Calculated properties

Q: What does r²SCAN give for an O atom (bonded to 4 In; 3.55 Å from the defect) at interstitial H (charge +1; as a hydroxyl; nearest metals Ga at 2.3 Å, Zn at 2.3 Å, Zn at 2.7 Å, Ga at 2.8 Å and In at 3.0 Å) in amorphous InGaZnO4 of low density (5.53 g/cm³) (remark: not checked against measurements; a learned potential made the glass; without the cell's charged background, about 0.2 eV higher per unit of positive charge; with the core hole its sign may differ)?
A: The initial-state O 1s binding-energy shift (relative to its element's mean in the defect-free film) is -0.03 eV and the initial-state O 1s binding-energy shift (relative to the same atom without the defect) is 0.06 eV.

Task: estimate the RPBE on rescaled r²SCAN geometries result for a free-standing (001) slab, 1.09 nm thick, of hafnium disilicide (HfSi2) in Cmcm (thickness of 6 atomic planes) (remark: this method missed its lab check on elements' work functions).
Answer: work function 4.14 eV

Task: estimate the RPBE on r²SCAN geometries result for palladium interstitial in amorphous WSi2 (geometry-optimized from the largest cavities, site average) (remark: not checked against measurements; a learned potential made the glass).
Answer: solution energy (against bulk Pd) -0.99 eV

Q: What does ωB97X-D3(BJ) give for the transition state of the gas-phase protolysis Ti(CH3)2Cp2 + CH3OH → Ti(CH3O)(CH3)Cp2 + CH4 (singlet path)?
A: The Ti-C distance (breaking bond) is 2.60 Å, the Ti-C Mayer bond order (breaking bond) is 0.60, the H-O distance (breaking bond) is 1.13 Å, the H-O Mayer bond order (breaking bond) is 0.50, the Ti-O distance (forming bond) is 2.22 Å and the Ti-O Mayer bond order (forming bond) is 0.45.